FeCu2In4 (space group I4/mmm) / PET-OMat-S (machine-learned potential) (remark: not the ground state) / V/N: 18.6 Å3/atom
LiRuAs2O6 (space group R3) / HSE (remark: not the ground state; doubtful) / V/N: 13.7 Å3/atom
stannite-type ZnAg2GeSe4 / PET-OMAD-S (machine-learned potential) / V/N: 24.2 Å3/atom
ordered WTa0.5Nb0.5C2 (space group #47) / r2SCAN+SOC / V/N: 10.8 Å3/atom